Calculated properties

Task: estimate the r2SCAN result for Li₂ScIrO₆ (P2₁/c, #14).
Answer: energy of formation -1.87 eV per atom

Task: estimate the r2SCAN+U result for Sr₂CrO₄Cl (Pbcm, #57).
Answer: energy of formation -2.75 eV per atom

Task: estimate the r2SCAN+rVV10 result for Ba₆Se₅ (C2/m, #12).
Answer: energy of formation -2.14 eV per atom

Task: estimate the r2SCAN+U result for CoFeF6 (P-1).
Answer: energy of formation -2.38 eV per atom

Q: What does r2SCAN+rVV10 give for Rb₃IrO₂ (Pnnm, #58)?
A: The energy of formation is -1.00 eV per atom.

Q: What does r2SCAN+rVV10 give for CdSb₂O₄ (C2/m, #12)?
A: The energy of formation is -1.42 eV per atom.

Task: estimate the r2SCAN+rVV10 result for CdSbP (C2).
Answer: energy of formation -0.05 eV per atom

Task: estimate the r2SCAN+rVV10 result for Pm₇RhBr₁₂ (R3̄, #148).
Answer: energy of formation -1.85 eV per atom

Q: What does r2SCAN give for Suzuki-type Li6MgCl8 (Fm-3m)?
A: The energy of formation is -2.09 eV per atom.

Q: What does r2SCAN give for KSrIrO₃ (C2/m, #12)?
A: The energy of formation is -1.77 eV per atom.

Task: estimate the r2SCAN+rVV10 result for RbRe₂O₂F₉ (P2/c, #13).
Answer: energy of formation -2.50 eV per atom

Q: What does r2SCAN+rVV10 give for AlSb₂S₄Cl (C2/m, #12)?
A: The energy of formation is -0.75 eV per atom.

Task: estimate the r2SCAN result for NbCoRh₂ (P4/mmm, #123).
Answer: energy of formation -0.40 eV per atom

Q: What does r2SCAN give for Mg₂Pd₈Al (C2/m, #12)?
A: The energy of formation is -0.54 eV per atom.

Task: estimate the r2SCAN result for Cs₄RbReO₆ (C2/m, #12).
Answer: energy of formation -1.76 eV per atom

Task: estimate the r2SCAN result for Co₄RhIr (F4̄3m, #216).
Answer: energy of formation -0.01 eV per atom